Simulation summary

Formula, Space group, Method, Shear modulus [GPa], Young's modulus [GPa]
AlCaNi3Zn, P-6m2, LDA, 69, 176
MnMo4Ta5, C2/m, r2SCAN, 93, 241
Zr26NbP27, Fm-3m, r2SCAN, 83, 209
S2Sb, C2/m, r2SCAN+rVV10, 17, 42
orthorhombic InLaO3, Pnma, r2SCAN, 63, 167
BCu2InSe4, I-42m, r2SCAN, 33, 87
GaLa2N3, C2/c, r2SCAN, 64, 166
Ba2PbO3, P-1, r2SCAN, 18, 45